DFT results

MgNi2O3 in #164 was studied in PET-OMat-S (machine-learned potential) (remark: without LO-TO splitting), where its maximum zone-center phonon frequency (no LO-TO splitting) equals 573 cm⁻¹.

hcp copper ((11-20) biaxial strain, ε = +2%) was studied in PBEsol (remark: without LO-TO splitting), where its maximum zone-center phonon frequency (no LO-TO splitting) equals 239 cm⁻¹.

Within PET-MAD-S 1.6 (machine-learned potential), a freestanding sheet of zinc indium sulfide (ZnIn2S4) (under an in-plane biaxial strain of -2.4%) (remark: without LO-TO splitting) is found to have a maximum zone-center phonon frequency (no LO-TO splitting) of 395 cm⁻¹.

Within r²SCAN, AlGaNP in #156 (remark: without LO-TO splitting) is found to have a maximum zone-center phonon frequency (no LO-TO splitting) of 712 cm⁻¹.